According to PBEsol on r²SCAN geometries, solute K atoms in CTa (space group #225) (chemical potentials bounded by the elemental phases or spontaneous vacancy formation, competing compounds not considered) (remark: the same calculation in r2SCAN missed its lab check) has an equilibrium activation energy of diffusion by Ta vacancies, from its most stable site (Ta-rich) of 8.91 eV and an equilibrium activation energy of diffusion by Ta vacancies, from its most stable site (C-rich) of 8.48 eV.

According to r2SCAN, V migration by the vacancy mechanism in IrAl (space group Pm-3m) (on Al's site, paired with a vacancy of Al) (remark: not checked against measurements; the ideal crystal is unstable in this method) has a solute-vacancy binding energy (positive if they attract) of 0.00 eV.